Calculated properties

crystal & symmetry & theory & bulk modulus K [GPa] \\
\hline
Ag15InS16Se8Sn7Tc & P1 & r²SCAN & 50 \\
C12Hf6KO6RbTi9 & P312 & GGA-PBEsol & 162 \\